rhombohedral Ca$_{3}$SnBr$_{8}$ (#166) by r2SCAN+rVV10 → number of electrons in occupied 5s states per Sn atom 2.0, tin 5s band centre (filled states only, valence band top at zero) -4.78 eV, number of electrons in occupied 5p states per Sn atom 1.4, number of electrons in occupied 4p states per Br atom 5.6, bromine 4p band centre (filled states only, valence band top at zero) -2.29 eV
C13H8Br2INO (P-1) by r2SCAN+rVV10 → number of electrons in occupied 2p states per C atom 2.7, carbon 2p band centre (filled states only, valence band top at zero) -5.23 eV, number of electrons in occupied 1s states per H atom 0.7, hydrogen 1s band centre (filled states only, valence band top at zero) -6.42 eV, number of electrons in occupied 2p states per O atom 4.6, oxygen 2p band centre (filled states only, valence band top at zero) -5.12 eV